| Formula | Space group | Case | Functional | Remark | Result |
|---|---|---|---|---|---|
| monoclinic HfO2 | - | Nb_Hf-V_O complex, O site with 3 Hf ligands, mean bond length 2.08 Å, net spin moment 1 μB when the charge is -2 and 2 μB when it is -3, metastable geometry at charge -2 | HISS | the spin is unsure | mass-weighted atomic displacement between the relaxed -2 and -3 charge states 3.24 amu^½ Å; maximum ionic displacement between the -2 and -3 charge states 0.23 angstrom |
| Ti_5/1T-HfS2 (monolayer) | - | minimum-energy surface-parallel geometry | r2SCAN+rVV10 | - | min. d(Ti–Ti), intracluster 2.97 angstrom; distance to the nearest surface S atom 2.25 angstrom; Σq_Bader over the cluster atoms 5.22 e; sum of the Hirshfeld spin moments of the cluster atoms 3.6 μB; metal–support adhesion energy of the whole cluster, with the free cluster held in its adsorbed shape (positive if bound) 13.91 eV |
| anatase-type TiO2 containing 1 oxygen vacancy and 2 Ti-site B for every 16 formula units | - | most stable configuration found, cell and ions fully relaxed, P-1 symmetry, ideal anatase axes (a ≤ b), single-domain response at fixed strain, T = 0 K | r2SCAN+rVV10 with PBEsol's Born charges and ε∞ | this method missed its lab check | relative permittivity ε_r in the a direction from the D–E chord between ±1 MV/cm 38.7; ΔP_a at E = 1 MV/cm 3.34 μC cm⁻²; capacitive energy density at an a-axis electric field of 1 MV/cm 1.67 J/cm³ |
| [Cu(NH2OH)(OH)(H2O)3]+ in water | - | square pyramidal, doublet, ligand bound by 1 amine N, protonated at O on N; ligand, in any protonation state: hydroxylamine | B3LYP-D4/C-PCM with no outer waters | - | O–H bond length for the most positively charged H 0.972 angstrom; ZPE 338.6 kJ/mol; co-ordination number of the copper centre 5 |
| B(OiPr)3 adsorbed on α-cristobalite SiO2(101) with 4.9 single silanols per nm² | - | molecular adsorbate, areal density 0.61 nm⁻² | r2SCAN+rVV10 | - | closest H···O hydrogen-bonding contact, surface O-H as donor 1.76 angstrom; largest change in C-O bond length on adsorption 0.028 angstrom |
| gas-phase ion-pair formation e⁻ + CNMe → CH2NC⁺ + H⁻ + e⁻ | - | parent molecule: methyl isocyanide | CCSD(T)//ωB97X-D3(BJ) | not checked against measurements | thermodynamic threshold (T = 0 K) 12.72 eV |
| Si nitride Si-N bond cleavage by F⁻ (Si(NHSiH3)3-NH2 cluster, water as solvent) | - | extra explicit waters: 3, etchant: 1 M, mechanism: associative | ωB97M-V/SMD//B3LYP-D4 | this method missed its lab check; ωB97M-V's Si-N barriers are far below those from measured etch rates | gas-phase electronic term ΔE‡_gas of the Gibbs energy of activation at 25 °C -20.2 kJ/mol; solvation contribution to the Gibbs free energy of activation (implicit solvent, 25 °C) 12.1 kJ/mol; zero-point component ΔE_ZPE of the Gibbs activation energy at 25 °C 8.9 kJ/mol; thermal enthalpy term ΔH‡_therm of the Gibbs energy of activation at 25 °C -2.4 kJ/mol; contribution of the entropy of activation to ΔG‡ at 25 °C (−TΔS‡) 61.3 kJ/mol |
| O vacancy (V_O) in an MIM stack of amorphous HfO2 with TiN(111) electrodes, 5.2 more O atoms/nm² | - | 1.3 angstrom from the electrode's outer atomic plane at interface no. 1, bonding partners 1 Hf and 3 Ti, 8.6×10¹³ per square centimetre | HSE06 | one site in one model; the defect moves or rebonds away from this site; run without spin | defect-to-electrode electron transfer (Bader charge analysis) 1.33 |
| the gas-phase dissociative ionization e⁻ + AgCl(CO) → Ag(CO)⁺ + Cl + 2 e⁻ | - | - | r2SCAN-D4//ωB97X-D3(BJ) | not checked against measurements | thermodynamic threshold (T = 0 K) 11.10 eV |
| adsorbed Rh monomer on fully H-capped Si(111) (one H per topmost Si) | - | - | PBEsol | the same calculation in r2SCAN+rVV10 missed its lab check on barriers; it lies within the top layers, so is no ordinary adatom | activation energy for adatom hopping along the easiest direction 1.227 eV |
| amorphous Al3O3N | - | reaction Al-O + H2O → Al-OH + H-O of one molecule with one Al-O bond, at one 1.74 Å bond picked for a low transition state, with the attacked Al bonded to 3 O and 1 N, and the leaving O to 3 Al at angles of 117° and 126° to the bond | r2SCAN on r2SCAN+rVV10 geometries | barely checked against measurements; a learned potential made the glass; other bonds change too; probably about 0.2 eV too low, to judge by coupled cluster on molecules; the search is unsure in glasses with a metal; the attacked bond doesn't fully break | ΔE‡ (relative to the separated gas molecule and glass) 0.51 eV |
| L12 InMg3 | Pm-3m, No. 221 | r2SCAN-optimized geometry | r2SCAN with spin–orbit coupling + Boltzmann transport with a constant mean free path | the same calculation in r2SCAN missed its lab check; the mean Hall coefficient's sign depends on the scattering that is assumed | ordinary Hall coefficient R_0 in the weak-field limit at 295 K (negative for electron-like carriers) 0.037 ×10⁻¹⁰ m³/C |
| freestanding (-101)-oriented monoclinic ZrO2 (P21/c) thin film with a thickness of 8 cation layers | - | with 1 NH in place of 1 O per face in a 35 Å² surface unit cell | r2SCAN+rVV10 | not checked against measurements; sensitive to the arrangement of H; the k-mesh can miss a band edge | E_ea relative to the bulk conduction-band edge (mean of both sides) 2.18 eV |
| gas-phase dissociative ionization e⁻ + Si(O)Me2 → SiMe2 + O⁺ + 2 e⁻ | - | - | r2SCAN-D4//ωB97X-D3(BJ) | not checked against measurements | thermodynamic threshold (T = 0 K) 20.44 eV |
| the reaction MoCp2Cl2* + BH2* → MoCp2Cl* + BH2Cl* on Mo(110) | - | - | optB88-vdW//rev-vdW-DF2 | this method puts whole depositions too far uphill | ΔE_rxn (species adsorbed separately) -2.19 eV |
| reaction Ru(Me-amd)* → Ru(CH3NC(CH3)NCH2)* + H* on Ru(10-15) | - | Me-amd: N,N'-dimethylacetamidinate | RPBE//rev-vdW-DF2 | this method puts whole depositions too far uphill | ΔE_rxn (species adsorbed separately) -0.41 eV |
| reaction Cu(hfac)2* → Cu(CF3C(O)CC(CF3)O)(hfac)* + H* on Al-terminated θ-CuAl2(001) precovered with 0.5 hfac per nm² | - | 1.83 nm² cell, hfac: hexafluoroacetylacetonate | harmonic transition-state theory on optB88-vdW//rev-vdW-DF2 | the same calculation in rev-vdW-DF2 missed its lab check on clean surfaces' barriers; an adsorbed state may be short-lived; it may split as it lands; the surface itself rearranges; may be too fast, as any rise to the separated fragments isn't counted | log10(k_1/s⁻¹), forward step, T = 200 °C -10.3; log10(k_1/s⁻¹), forward step, T = 300 °C -6.1; log10(k_1/s⁻¹), forward step, T = 400 °C -3.2 |
| AlH2I on Cu(111) | - | - | detailed balance with unit sticking on rev-vdW-DF2 | this method missed its lab check on binding energies | base-10 logarithm of the desorption rate constant in s⁻¹ at 200 °C -3.6; base-10 logarithm of the desorption rate constant in s⁻¹ at 300 °C -0.1; base-10 logarithm of the desorption rate constant in s⁻¹ at 400 °C 2.3 |
| amorphous InGaZnO4 of low density (4.75 g/cm³) | - | O atom (bonded to 1 In, 1 Ga and 1 Zn; 3.66 Å from the defect) at interstitial H (charge -1; as a hydroxyl; nearest metals Ga at 2.3 Å, Zn at 2.4 Å, In at 2.6 Å, Zn at 2.9 Å and In at 3.0 Å) | HSE06 on r2SCAN geometries | such values missed their lab check; a learned potential made the glass; metals trap two of the electrons, and in HSE06 such forms are almost never as stable as charge +1 | C_Q(¹⁷O) 3.24 MHz |
| Ni2SrGe | P6_3/mmc, No. 194 | r2SCAN-optimized geometry | HSE06 | - | resistivity–mean free path product for transport along a, constant-λ approximation 7.52 ×10⁻¹⁶ Ω m²; ρ₀λ product along c (constant mean free path approximation) 77.0 ×10⁻¹⁶ Ω m²; ρ_0λ from the directionally averaged conductivity in the constant-mean-free-path approximation 10.8 ×10⁻¹⁶ Ω m² |
| Ge-doped β-Ga2O3 (C2/m, 1.67% of Ga sites substituted, 6.3×10²⁰ cm⁻³) | - | neutral impurity under periodic boundary conditions, site surrounded by 4 O, site-symmetry group m (C_s), cell held at the undoped r2SCAN lattice, without spin-orbit coupling | r²SCAN | not checked against measurements; another form is close in energy, and other methods may prefer it | band velocity at E_F normalised to the undoped value after correction for band folding by the dopant array 1; band-unfolding weight on the Fermi surface 98 %; Ge-derived fraction of the band at the Fermi level E_F 2.1 %; projected weight of the undoped band on the atom to be replaced, at the Fermi surface 0.8 % |
| wurtzite CdSe | P6_3mc, No. 186 | Sb_Cd, atoms exchanged with reservoirs of the pure elements | r2SCAN+rVV10 with HSE06 band edges | not checked against measurements | defect formation energy with E_F halfway between the VBM and CBM 1.77 eV; ground-state defect charge for E_F − E_V = E_g/2 1 e |
| bare (100) face of TiN | - | reaction C5H13O2Si* → C3H7* + C2H6O2Si* at a full inhibitor layer of trimethoxy(propyl)silane (bound by Si(nPr)(OMe)3 → SiC5H13O2* + CH3O*; 1.7 per nm²), in-plane cell area 1.78 nm² | transition-state theory on rev-vdW-DF2//r2SCAN+rVV10 | r2SCAN+rVV10 missed its lab check on layers' densities and losses; an unconfirmed saddle; the product can fall back, so it assumes a further step that takes 1 s; the products may lie far above their lowest places; the saddle may be that of another motion; with estimated vibrations | log10 of the net rate per site in s⁻¹ at 150 °C, ignoring competing reactions -18.1; log10 of the net rate per site in s⁻¹ at 250 °C, ignoring competing reactions -14.7; log10 of the net rate per site in s⁻¹ at 350 °C, ignoring competing reactions -12.3; log10 of the net rate per site in s⁻¹ at 450 °C, ignoring competing reactions -10.6 |
| CH4* → CH3* + H* on the Si-terminated tetragonal WSi2(112) surface | - | - | r2SCAN+rVV10//rev-vdW-DF2 | not checked against measurements | ΔE_rxn (species adsorbed separately) -1.06 eV |
| a-In–Ga–Zn–O with cation ratio In:Ga:Zn = 2:2:1 | - | Ga atom (bonded to 4 O at 1.83 to 1.86 Å) (the 2nd highest in coupling of 3 such), quenched sample no. 8, free of defects | r²SCAN | such values missed their lab check; a learned potential made the glass | ⁷¹Ga C_Q 6.3 MHz; asymmetry parameter η of the electric field gradient tensor 0.72 |
| Br-atom loss on electron ionization of gaseous PBr2 (products: PBr⁺ + Br + 2 e⁻) | - | - | PBE0-D3(BJ)//ωB97X-D3(BJ) | not checked against measurements | thermodynamic threshold (T = 0 K) 11.81 eV |
| bare Ru(0001) against SiOCH (modelled by methylated amorphous SiO2 with 2.8 Si-CH3 and 1.4 OH per nm²) | - | initial uptake of tricarbonyl(trimethylenemethane)ruthenium after the inhibitor 1-hexyne (100 Pa; a full layer wherever it stays), precursor gas at 10 Pa | transition-state theory on optB88-vdW//r2SCAN+rVV10 (no better than guessing on published processes) | r2SCAN+rVV10 missed its lab check on sticking probabilities; first steps on ideal surfaces, not a film's selectivity; one patch of a glass that a learned potential made; the slab may have a lower form; this approach missed its lab check on selectivity; uptake on Ru(0001) may be too low; uptake on SiOCH may be too low | log10(R_Ru(0001)/R_SiOCH) for uptake at 150 °C -84.4 |
| one F atom replacing one O atom in amorphous In-Ga oxide (In:Ga atomic ratio 3:1) | - | averaged over sites | HISS | a learned potential made the glass; not checked against measurements; some sites trap no further electrons; some of its traps are shallow in r2SCAN, and may ionise in a larger cell | E_CBM - E(+/-) -1.05 eV |
| the gas-phase dissociative electron attachment e⁻ + PtCl2(CO)2 → PtCl2(CO)⁻ + CO | - | - | PBE0-D3(BJ)//ωB97X-D3(BJ) | not checked against measurements | thermodynamic threshold (T = 0 K) -1.22 eV |
| gas-phase dissociative ionization e⁻ + WF5(OtBu) → WF4(OtBu)⁺ (as loosely held pieces) + F + 2 e⁻ | - | - | PBE0-D3(BJ)//ωB97X-D3(BJ) | not checked against measurements | thermodynamic threshold (T = 0 K) 11.98 eV |
| a-In–Ga–Zn–O with cation ratio In:Ga:Zn = 1:3:2 | - | In atom (bonded to 6 O; 2.86 Å from the defect) at interstitial H (charge +1; as a hydroxyl; nearest metals Ga at 2.4 Å, Zn at 2.6 Å, In at 2.6 Å, Ga at 2.7 Å and Zn at 2.9 Å) | LAK on r2SCAN geometries | such values missed their lab check, which had only other elements; a learned potential made the glass | ¹¹⁵In NQCC (C_Q) 316 MHz |
| TiO2 (rutile) | - | (100) film at +2% biaxial strain, space group Pnn2 | r2SCAN+rVV10 | not checked against measurements | strain-induced energy change ΔE from the zero-stress state 26.3 meV per formula unit; average in-plane stress (tensile positive) 6.4 GPa |